DFT results

| Crystal | Space group | Case | Method | Remark | Energy of formation [eV] |
|---|---|---|---|---|---|
| MoFeGa | P-62m | neutral Mo vacancy, 27-atom cell, from the pure elements | optPBE-vdW | doubtful: it includes the strain energy of another functional's geometry | 1.57 |
| YPt3Ga4 | P4/mmm | neutral point defect Y_Ga, 32-atom simulation cell, with respect to the elemental phases | MACE-MPA-0 (machine-learned potential) | - | -0.51 |
| InGaN2 | Cc | neutral point defect In_Ga (site 1 of 2), 32-atom simulation cell, with respect to the elemental phases | r²SCAN | - | 1.10 |
| YPdAs | P4/nmm | neutral N interstitial, 24-atom cell, from the pure elements | GGA-PBEsol | - | 0.73 |